First-principles data

[DFT-r2SCAN] Ga3Bi intermetallic [P63/mmc, No. 194]: gallium 4s density of states at the Fermi energy per eV per gallium atom = 0.083, gallium 4p density of states at the Fermi energy per eV per gallium atom = 0.29, bismuth 6s density of states at the Fermi energy per eV per bismuth atom = 0.042, bismuth 6p density of states at the Fermi energy per eV per bismuth atom = 0.42
[r2SCAN shifted to the HSE06 gap + spin-orbit coupling] Mg3BiSb [P21/m]: theoretical energy difference ΔE (absorption onset minus band gap) = 0.60 eV, threshold energy for direct absorption of 10 per micrometer = 2.02 eV, coefficient of direct absorption for 589 nm light = 12 per μm, theoretical maximum power conversion efficiency of a 0.5 μm thick solar cell from direct absorption = 10.5 %